Compound	Case	Functional	Remark	H passivation (binding) energy vs. interstitial H at 5.7 Å depth in amorphous Si3N4, EF − EV = 0 in Al0.25Ga0.75N, positive if bound [eV]
Si dangling bond with N_3 back-bonding and an added H, near the Si3N4/Al0.25Ga0.75N interface on the polar faces	5.1 Å deep in a-Si3N4 on N-face Al0.25Ga0.75N (000-1), interface 2	DFT-r2SCAN	one site in one model; a lower structure may be missing; a form with H as a separate proton is probably lower; not checked against measurements	-1.22